Simulation summary

Task: estimate the HSE06 result for SrRb6Br8 [R-3].
Answer: theoretical band gap 5.35 eV

Q: What does HSE06 give for SnBaS2 [P21/c]?
A: The theoretical band gap is 2.38 eV.
When SnBaS2 (P21/c) is measured, the band gap is 2.4 eV (monoclinic).

Q: What does r²SCAN give for Zn2RhCa2 [Immm]?
A: The theoretical band gap is 0.00 eV.

Task: estimate the HSE06 result for KFr5H6 [C2/m].
Answer: theoretical band gap 2.87 eV

Task: estimate the r²SCAN result for TaCaN2 [R-3m].
Answer: theoretical band gap 0.00 eV

Task: estimate the HSE06 result for Ag2Pd2RhO6 [C2/m].
Answer: theoretical band gap 0.00 eV

Q: What does HSE06 give for LiK3Cs4Br8 [R-3m]?
A: The theoretical band gap is 5.34 eV.

Task: estimate the HSE06 result for C20H14F2 [P21/c].
Answer: theoretical band gap 3.12 eV

Task: estimate the HSE06 result for NdYCl3 [C2/m] (remark: 4f levels left out).
Answer: theoretical band gap 1.10 eV

Q: What does HSE06 give for C14H13IN2O5 [Cc]?
A: The theoretical band gap is 4.03 eV.

Q: What does HSE06 give for Ti9ZnS16 [Pc]?
A: The theoretical band gap is 0.68 eV.

Task: estimate the HSE06 result for Au4Ag3Cu [I4/mmm].
Answer: theoretical band gap 0.00 eV